crystal & symmetry & theory & effective mass of electrons [m0] \\
\hline
monoclinic Ti(SO4)2·2H2O & P21/c, #14 & r2SCAN+rVV10 & 9.50 \\
CdIn2GeN4 & I-42m & r²SCAN & 0.08 \\
K2NpSbTe4 & P2/m & r2SCAN+rVV10 & 0.27 \\
Cs4SeS & P4/mmm & r2SCAN+rVV10 & 0.36 \\